First-principles data

formula; system; method; remark; energy relative to the wurtzite phase [meV per formula unit]
zinc blende AlN with Y on 25% of the cation sites; stress-free, one quasi-random Al36Y12N48 cell; r2SCAN; not checked against measurements; 15.4
zinc blende AlN with Li on 2.08% of the cation sites and Ti on 4.17% of the cation sites; stress-free, one quasi-random Al45Ti2LiN48 cell; HSE06 on r2SCAN+rVV10 geometries; not checked against measurements; 63.5
rs-GaN with 8.33 cation% Be and 8.33 cation% Zr; stress-free, one quasi-random Ga40Be4Zr4N48 cell; HSE06 on r2SCAN+rVV10 geometries; the same calculation in r2SCAN+rVV10 missed its lab check; 751.3
AlN, layered hexagonal, buckling suppressed by constraint, cation-site dopants B (8.33%) and Y (8.33%); stress-free, one quasi-random Al40B4Y4N48 cell; HSE06 on r2SCAN+rVV10 geometries; not checked against measurements; 267.6
rs-AlN with 16.7 cation% Ca and 16.7 cation% Sn; stress-free, one quasi-random Al32Ca8Sn8N48 cell; r2SCAN+rVV10; this method missed its lab check; 330.3